TiTaMnIr, (110) film, about 9 Å thick, with Pd for the outermost Ir / DFT (PBEsol) / mean NN distance 2.548 angstrom / thickness d from the bottommost to the topmost atom 6.665 angstrom / distance from a substituted site to the nearest host atom in the film 2.605 angstrom